crystal & space group & case & method & remark & result \\
\hline
clean W(110) & - & C atom (bonded to 3 H and Si; one of 3 alike) of intact adsorbed SiMe3(OMe), at a coverage of 0.88/nm² & PBEsol ΔSCF on r2SCAN+rVV10 geometries & not checked against measurements; the hole is probably overscreened in this small cell; a charge-transfer final state, so the main line may lie higher & core-level C 1s binding-energy shift (relative to C bonded to 3 H and Si in gaseous SiMe3(OMe), after adding the adsorbate-free surface's work function) 0.26 eV \\
underdense amorphous InGaZnO4 of density 5.53 g/cm³ & - & O atom (bonded to 1 In, 1 Ga and 1 Zn; 3.44 Å from the defect) at an O vacancy holding one H (charge +1; as H on metal; the missing O was bonded to 1 Ga and 2 Zn; nearest metals Ga at 1.7 Å, Zn at 1.8 Å, Zn at 2.4 Å, Zn at 3.3 Å and Zn at 3.4 Å) & r2SCAN & not checked against measurements; a learned potential made the glass; without the cell's charged background, about 0.2 eV higher per unit of positive charge; with the core hole its sign may differ & initial-state O 1s binding-energy shift (relative to its element's mean in the defect-free film) 0.29 eV; initial-state O 1s binding-energy shift (relative to the same atom without the defect) 0.42 eV \\
a free-standing (0001) film of 6 cation layers cut from wurtzite (P63mc) ZnO & - & 2×2 cell, with 2 × (Cl⁻ added on the positive face and H⁺ added on the negative face) per 36 Å² cell & r2SCAN+rVV10 & not checked against measurements & surface stress along the cell's 6.46 Å edge (positive if tensile) 0.09 N/m; surface stress perpendicular to the cell's 6.46 Å edge (positive if tensile) 0.97 N/m; magnitude of the shear surface stress along the cell's 6.46 Å edge 0.07 N/m \\
adsorbed CH2CHCHCH2 on Ru(10-15) & - & - & RPBE//rev-vdW-DF2 & the same calculation in rev-vdW-DF2 missed its lab check & adsorption energy (negative if bound) -2.03 eV; formation energy (against CH4(g) and H2(g)) 3.04 eV \\
5-fold site of α-AlF3(01-12) & - & ligand transfer F* + Al(CH3)3 → CH3* + AlF(CH3)2, which hands CH3 to a top Al atom (originally bonded to 5 F), 1.92 nm² supercell & RPBE//r2SCAN+rVV10 & r2SCAN+rVV10 missed its lab check on barriers; a lower path may exist; no saddle was found & activation barrier (from the adsorbed state) 1.43 eV \\
O interstitial in amorphous In-Ga-Zn-O (In:Ga:Zn = 4:2:3) & - & at a site where it rests at charge 0 as a peroxide ion, with O bonded to Ga at 1.96 Å, In at 2.19 Å, and O bonded to In at 2.09 Å, Zn at 2.19 Å, In at 2.64 Å, Fermi level at the conduction band minimum, against ½O2 & HISS & a learned potential made the glass; not checked against measurements, and a related check on crystals missed; one site in one model; includes a lasting rearrangement of the glass & formation energy (charge -2) -1.71 eV \\
reaction cyclo[CH2CH2CH2CH2CHCH]* → cyclo[CH2CH2CH2CHCHCH]* + H* on Si-terminated C49-TiSi2(021) (axes a < c < b) & - & - & RPBE//rev-vdW-DF2 & - & activation barrier from the adsorbed reactant 1.23 eV; energy of the transition state relative to the gas-phase reactant 1.14 eV \\
gaseous ZnMe2(PMe3)⁺ & - & doublet, cation of: dimethyl(trimethylphosphine)zinc & ωB97X-D3(BJ) & - & shortest Zn-C distance (center to ligand) 1.942 Å; longest Zn-C distance (center to ligand) 2.374 Å; Zn-P distance 2.344 Å; C-Zn-C angle 100 degrees; smallest C-Zn-P angle 100 degrees; largest C-Zn-P angle 160 degrees \\
gas-phase reaction HfCl4 + Si(NH2)4 → Hf(NH2)Cl3 + SiCl(NH2)3 & - & second reactant: a molecular model of an amino group; surface modeled: silicon nitride & transition-state theory with Eckart tunneling on ωB97M-V//ωB97X-D3(BJ) & not checked against measurements; the pair has a much lower bound form, so the molecule may stay on the site instead; another of the model's groups binds in the highest saddle, which may lie too low; overstated, as the saddle lies below the reactants; the pair may be trapped as a complex & log10 of the rate constant in cm³ molecule⁻¹ s⁻¹ (100 °C, high-pressure limit) -12.8; log10 of the rate constant in cm³ molecule⁻¹ s⁻¹ (200 °C, high-pressure limit) -13.5; log10 of the rate constant in cm³ molecule⁻¹ s⁻¹ (300 °C, high-pressure limit) -13.9; log10 of the rate constant in cm³ molecule⁻¹ s⁻¹ (400 °C, high-pressure limit) -14.2 \\
PtSi & Pnma, #62 & (100)-oriented surface, outer planes as cut: Si/Si/Pt/Pt at depths of 0.0/0.8/1.8/1.9 Å, axes: 5.7 × 3.6 × 6.0 Å & RPBE//rev-vdW-DF2 & not checked against measurements & surface energy (at mid-range chemical potentials) 1.45 J/m² \\
cleavage of the Si-N bond in SiH(NH2)2-NHSiH3 (a model cluster for hydrogen-rich silicon nitride or polysilazane) by aqueous H3PO4 & - & 3 extra explicit H2O, [etchant] = 1 M, associative alternative to the lowest pathway found & LC-ωPBE-D3(BJ)/SMD//B3LYP-D4 & this method missed its lab check; ωB97M-V's Si-N barriers are far below those from measured etch rates & Gibbs energy barrier at 25 °C (largest rise from the reactants or any minimum reached first) 30.4 kJ/mol \\
clean (100) surface of TiN & - & reaction [C6H6N]* + Mo(PhEt)2 → [C6H6N]Mo(PhEt)* + PhEt (Mo(PhEt)2 = bis(ethylbenzene)molybdenum) at a full inhibitor layer of aniline (bound by aniline → C6H6N* + ½ H2; 4.5 per nm²), surface cell area 1.78 nm² & rev-vdW-DF2//r2SCAN+rVV10 & not checked against measurements; from a constrained structure, not a true saddle & activation barrier (from the adsorbed state) 6.41 eV \\
amorphous SiO2 (densified) containing one interstitial Al atom & - & q = +1, mean over supercells & RPA on r2SCAN's orbitals & not checked against measurements; the glass is a bond-switching model; from 1 of 2 cells & change from r2SCAN in the barrier to migrate 10 Å from its lowest site 0.12 eV \\
in-plane Mo_Te + V_Te pair in a suspended 2H-MoTe2 monolayer & - & - & HSE06 & the same atoms are lower as another defect; such values missed their lab check & transition level above valence band (+1/0) 0.20 eV; transition level below conduction band (+1/0) 1.37 eV; transition level relative to the vacuum level (+1/0) -5.02 eV; transition level above valence band (0/-1) 0.86 eV; transition level below conduction band (0/-1) 0.71 eV; transition level relative to the vacuum level (0/-1) -4.36 eV \\
an O vacancy near the interface of amorphous SiO2 on amorphous InGaZnO4 & - & 2.2 Å into the amorphous InGaZnO4 from interface 2, total charge 0, reaction: the O vacancy + H2 → 2 H on its cations & HSE06 + transition-state theory with a kT/h prefactor & one path at one site in one model; not checked against measurements & log10 of the zero-point-corrected forward rate per second (at 125 °C) 2.8; log10 of the zero-point-corrected forward rate per second (at 400 °C) 7.1 \\
GaN & - & O_N–Vac_Ga center, charge -1, spin 1/2, about C1 symmetry, nucleus: Ga with 4 N at 1.92 to 1.95 Å, 1.93 Å from the atom with the most spin & HSE06 & the isotropic part lacks core polarization & isotropic ⁶⁹Ga hyperfine coupling a -96.8 MHz; axial ⁶⁹Ga hyperfine coupling b (A∥ = a + 2b) 3.45 MHz \\
the reaction MoHCp(CO)2* → MoH(CO)2* + (Cp)* on Mo(110) & - & - & harmonic transition-state theory on RPBE//rev-vdW-DF2 & a lower path, on which other bonds change too, may exist; DFT didn't follow the whole path & log10 of the forward rate constant in s⁻¹ (200 °C) -10.4; log10 of the forward rate constant in s⁻¹ (300 °C) -6.1; log10 of the forward rate constant in s⁻¹ (400 °C) -3.2; log10 of the backward rate constant in s⁻¹ (300 °C, per site at unit coverages) -2.9 \\
hydroxylated (-111) surface of monoclinic HfO2 with 2.3 terminal and 2.3 bridging OH groups per nm² & - & C atom (in C3H9Si; bonded to 3 H and Si; one of 3 alike) of the adsorbed product of the step O-H* + SiMe3(NMe2) → O-SiMe3* + HNMe2, at a coverage of 0.76/nm² & HSE06 ΔSCF on r2SCAN+rVV10 geometries & its lab check passed, but had no case like this; the product may have lower forms & core-level C 1s binding energy (from the vacuum level of the adsorbate-free surface, calibrated to one measured line) 289.34 eV \\
ligand-exchange pathway from RhCl(CO)2 + SiH2I2 to RhI(CO)2 + SiH2ClI in the gas phase & - & - & transition-state theory with Eckart tunneling on ωB97M-V//ωB97X-D3(BJ) & not checked against measurements; overstated, as the saddle lies below the reactants & log10 of the rate constant in cm³ molecule⁻¹ s⁻¹ (100 °C, high-pressure limit) -9.7; log10 of the rate constant in cm³ molecule⁻¹ s⁻¹ (200 °C, high-pressure limit) -10.0; log10 of the rate constant in cm³ molecule⁻¹ s⁻¹ (300 °C, high-pressure limit) -10.8; log10 of the rate constant in cm³ molecule⁻¹ s⁻¹ (400 °C, high-pressure limit) -11.5 \\
the aqueous equilibrium [WOF5]⁻ + H2O ⇌ [WOF5(OH)]²⁻ + H⁺ & - & - & ωB97M-V/SMD//B3LYP-D4 with no outer waters and a literature proton hydration energy & this method missed its lab check; the method's mean absolute error on like measurements is 4.1 log units & pKa at 25 °C 10.8; standard Gibbs energy of reaction at 25 °C 61.7 kJ/mol \\
rutile SnO2 & - & Fe_Sn center, q = +1, spin state 2S = 3 & PBEsol & sensitive to a small gap between the defect's levels & stretching force constant between Fe and O (the 4 nearest O) 4.0 eV/Å²; stretching force constant between Fe and O (the 5th to 6th nearest O) 2.0 eV/Å² \\
gas-phase formation of Nb(SiH3)I4 and HI from NbI5 and SiH4 by silylation & - & - & r2SCAN-D4//ωB97X-D3(BJ) & not checked against measurements & reaction enthalpy at 298 K 88.5 kJ/mol \\
CH3C(C)C(a) → CH3CC(a) + C(a) on the iridium (111) surface & - & - & rev-vdW-DF2 & this method missed its lab check & activation barrier from the adsorbed reactant 1.10 eV \\
CoAl & Pm-3m, #221 & free-standing 2.99 nm thick (110) film, 15 atomic layers thick, [001] transport direction, T = 300 K & r2SCAN on rescaled PBEsol geometries & not checked against measurements & ballistic conductance per width 17.7 G₀/nm; ballistic conductance per cross-sectional area 0.459 ×10¹⁵ S/m²; ratio to the bulk's ballistic conductance per area 1.10; ratio to the bulk's conductivity (at the same constant relaxation time) 0.840 \\
wurtzite Zn0.67Mg0.33O with Zr on 2.08% of the cation sites and compensating vacancies on 2.08% of the cation sites & - & stress-free, one quasi-random Zn30Mg16ZrO48 cell, single domain & r2SCAN & not checked against measurements & elastic constant C11 196 GPa; elastic constant C12 116 GPa; elastic constant C13 101 GPa; elastic constant C33 146 GPa; elastic constant C44 44 GPa \\
beta-Si3N4 & - & Ge_Si–Vac_N center, charge 0, spin 1/2, on the N site with 3 Si at a mean 1.73 Å, about Cs symmetry, nucleus: Ge with 3 N at 1.90 to 1.95 Å, part of the defect, 2.71 Å from the atom with the most spin & PBEsol on HSE06 geometries & the isotropic part lacks core polarization & isotropic ⁷³Ge hyperfine coupling a 45.1 MHz; axial ⁷³Ge hyperfine coupling b (A∥ = a + 2b) -5.21 MHz \\
gaseous RuO2H & - & name: hydridodioxoruthenium & ωB97M-V without VV10//ωB97X-D3(BJ) & not checked against measurements & mean static electronic polarizability 6.38 Å³ \\
a-SiO2 with an OH site density of 4.1 sites/nm² & - & Mo(CO)6 adsorbed on a full inhibitor layer of bis(dimethylamino)dimethylsilane (bound by SiMe2(NMe2)2 + H* → SiC4H12N* + C2H7N; 2.1 per nm²), less one molecule per cell,, at a gas pressure of 10 Pa, in a 1.45 nm² simulation cell & transition-state theory on ωB97M-V//r2SCAN+rVV10 & not checked against measurements; one patch of a glass that a learned potential made; the reference layer relaxed to a lower form; the slab has a lower form; with estimated vibrations & log10 of the equilibrium fractional coverage by the intact molecule, ignoring reactions (250 °C) -7.1 \\
the gas-phase dissociation SiF(NH2)2 → Si(NH2)2 + F & - & - & ωB97M-V//ωB97X-D3(BJ) & not checked against measurements & bond dissociation energy at 0 K 4.39 eV \\
the gas-phase reaction [Au(triaz)]2 → 2 Au(triaz) & - & triaz: 1,3-diisopropyltriazenido & a collision-limit estimate on r2SCAN-D4//PBE0-D3(BJ) & not checked against measurements & log10 of an upper bound on the high-pressure rate constant in s⁻¹ (200 °C) -26.0; log10 of an upper bound on the high-pressure rate constant in s⁻¹ (300 °C) -17.7; log10 of an upper bound on the high-pressure rate constant in s⁻¹ (400 °C) -11.9 \\
Mn solute atom at a CSL interface of Cu(111) and W(110) & - & 1.11 nm² of interface per solute atom, supercell with 10:8 surface cells, rotation angle 5.3°, in-plane strains in W of -0.3% and -2.3% & r2SCAN & not checked against measurements; an idealized interface, with no sites tried inside the W; the conductor would break within itself first & free-surface segregation energy from a substitutional site in bulk Cu (negative if bound) (solute on the W fracture surface) -0.09 eV \\
ordered Hf0.5Zr0.5O2 & P21, #4 & W_Zr center, ordered alloy & DD-RSH-CAM & a further charge may be stable & highest stable charge 2 e \\